Simulation summary

Crystal & Space group & Functional & Result \\
\hline
RbPdTeO6 & P312 & DFT-r2SCAN & density of states at the Fermi energy including spin-orbit interaction 0.31 per eV per atom \\
NbW5 & Cmmm & DFT-r2SCAN & density of states at the Fermi energy including spin-orbit interaction 0.34 per eV per atom; atomization energy per atom with SOC 7.43 eV per atom \\
Ta4Nb5 & I4/mmm & DFT-r2SCAN & density of states at the Fermi energy including spin-orbit interaction 1.30 per eV per atom; atomization energy per atom with SOC 6.87 eV per atom \\
SrLa3Ir & Imma & DFT-r2SCAN & density of states at the Fermi energy including spin-orbit interaction 1.10 per eV per atom \\
Y2IrPd & Fm-3m & DFT-r2SCAN & density of states at the Fermi energy including spin-orbit interaction 0.47 per eV per atom \\
Rb2Au2Sn & C2/c & DFT-r2SCAN & density of states at the Fermi energy including spin-orbit interaction 0.23 per eV per atom \\
HfNbFe2 & P4/mmm & DFT-r2SCAN & density of states at the Fermi energy including spin-orbit interaction 0.68 per eV per atom; atomization energy per atom with SOC 5.44 eV per atom \\
Sr3AgSn2 & Pnma & DFT-r2SCAN & density of states at the Fermi energy including spin-orbit interaction 0.74 per eV per atom \\